At the r2SCAN meta-GGA level, an O atom (bonded to 1 In, 1 Ga and 1 Zn; 2.93 Å from the defect) at interstitial H (charge -1; as a hydroxyl; nearest metals In at 2.4 Å, Zn at 2.5 Å, Ga at 2.6 Å, Zn at 2.9 Å and In at 3.0 Å) in amorphous InGaZnO₄ (remark: such values missed their lab check; a learned potential made the glass; the structure isn't a minimum in HSE06; it may ionize in a larger cell; metals trap two of the electrons, and in HSE06 such forms are almost never as stable as charge +1) shows a ¹⁷O quadrupolar coupling constant C_Q of 5.43 MHz and an asymmetry parameter of the nuclear quadrupole interaction of 0.41.
According to r2SCAN meta-GGA, an O atom (bonded to 2 In and 1 Zn at 1.99 to 2.05 Å) in a-In-Zn-O (cation ratio In:Zn = 2:1) (defect-free, quenched sample 1) (remark: such values missed their lab check; a learned potential made the glass) has a ¹⁷O quadrupolar coupling constant C_Q of 4.65 MHz and an asymmetry parameter of the nuclear quadrupole interaction of 0.27.
According to LAK on r²SCAN geometries, an O atom (bonded to 1 In and 2 Ga; 2.68 Å from the defect) at interstitial H (charge -1; as a hydroxyl; nearest metals Zn at 2.4 Å, In at 2.7 Å, In at 2.8 Å, Ga at 2.9 Å and In at 3.1 Å) in amorphous multicomponent oxide with In, Ga and Zn cations in a mole ratio of 2:2:1 (remark: such values missed their lab check; a learned potential made the glass; metals trap two of the electrons, and in HSE06 such forms are almost never as stable as charge +1) has a ¹⁷O quadrupolar coupling constant C_Q of -4.46 MHz.
According to r2SCAN meta-GGA, an O atom (bonded to 2 In and 2 Zn; 3.28 Å from the defect) at an O vacancy holding one H (charge +1; as H on metal; the missing O was bonded to 4 Zn; nearest metals Zn at 1.7 Å, Zn at 2.0 Å, Zn at 2.4 Å, Zn at 2.6 Å and Zn at 3.4 Å) in amorphous In-Zn oxide (In:Zn = 1:3) (remark: such values missed their lab check; a learned potential made the glass; includes a lasting rearrangement of the glass) has a ¹⁷O quadrupolar coupling constant C_Q of 3.08 MHz and an asymmetry parameter of the nuclear quadrupole interaction of 0.79.
At the r2SCAN meta-GGA level, an O atom (bonded to 2 In and 1 Zn; 3.20 Å from the defect) at an O vacancy (charge 0; the missing O was bonded to 2 In and 2 Zn; nearest metals Zn at 1.7 Å, In at 1.7 Å, In at 2.3 Å, Zn at 3.0 Å and Ga at 3.5 Å) in amorphous multicomponent oxide with In, Ga and Zn cations in a mole ratio of 1:1:2 (remark: such values missed their lab check; a learned potential made the glass; the structure isn't a minimum in HSE06) shows a ¹⁷O quadrupolar coupling constant C_Q of 5.61 MHz and an asymmetry parameter of the nuclear quadrupole interaction of 0.45.
According to LAK on r²SCAN geometries, an O atom (bonded to 2 In and 2 Ga; 3.03 Å from the defect) at an O vacancy (charge +2; the missing O was bonded to 1 In and 2 Ga; nearest metals Ga at 2.1 Å, In at 2.4 Å, Ga at 2.6 Å, In at 3.3 Å and In at 3.3 Å) in a-In-Ga-O (cation ratio In:Ga = 2:1) (remark: such values missed their lab check; a learned potential made the glass) has a ¹⁷O quadrupolar coupling constant C_Q of 1.87 MHz.
At the r2SCAN meta-GGA level, an O atom (bonded to 4 In; 2.88 Å from the defect) at an O vacancy holding one H (charge +1; as H on metal; the missing O was bonded to 3 In and 1 Ga; nearest metals Ga at 1.8 Å, In at 2.3 Å, In at 2.4 Å, Ga at 3.2 Å and In at 3.3 Å) in a-In-Ga-O (cation ratio In:Ga = 1:1) (remark: such values missed their lab check; a learned potential made the glass) shows a ¹⁷O quadrupolar coupling constant C_Q of 2.85 MHz and an asymmetry parameter of the nuclear quadrupole interaction of 0.77.
At the r²SCAN with semicore states level, an O atom (bonded to 1 Ga and 2 Zn at 1.83 to 2.00 Å) in a-Ga-Zn-O (cation ratio Ga:Zn = 1:2) (defect-free, quenched sample 2) (remark: such values missed their lab check; a learned potential made the glass) shows a ¹⁷O quadrupolar coupling constant C_Q of 5.16 MHz.